[TiO(CHO2)(OH)(H2O)3]⁰(aq), distorted octahedral, singlet, ligand bound by 1 carboxyl O; ligand, in any protonation state: formate | B3LYP-D4/C-PCM with no outer waters | Ti–O coordination distance for the bound carboxyl group: 2.024 Å | titanium–oxo bond distance: 1.647 Å | d(Ti–OH): 1.871 Å | min. Ti–water bond length: 2.157 Å | maximum Ti–O(water) bond length: 2.485 Å